Within DFT-HSE06, YLa3O (Pm-3m, #221) is found to have a volume per atom of 28.1 Å3/atom.
Within DFT-PBEsol, Ti2Zn3Rh3 (R-3m, #166) (1 + 1 superlattice) is found to have a volume per atom of 13.8 Å3/atom.
Within DFT-PBEsol, Li2MnBr4 (Cmmm) is found to have a volume per atom of 22.8 Å3/atom.
Within r²SCAN+rVV10, Zr2CoNiGe2 (P21/c, #14) (2 + 2 superlattice) is found to have a volume per atom of 15.3 Å3/atom.
Ti6NbMoCu4 (Pmmm, #47) (1 + 1 superlattice) was studied in DFT-PBEsol, where its volume per atom equals 14.7 Å3/atom.
MoPdPt (Cmmm, #65) (1 + 1 superlattice) was studied in r²SCAN+SOC, where its volume per atom equals 15.1 Å3/atom.
Within AM05, NaAgCdSeS (P3m1, #156) (1 + 1 superlattice) is found to have a volume per atom of 22.3 Å3/atom.
CsAg2I2Br (Cmcm, #63) was studied in DFT-r2SCAN, where its volume per atom equals 39.8 Å3/atom.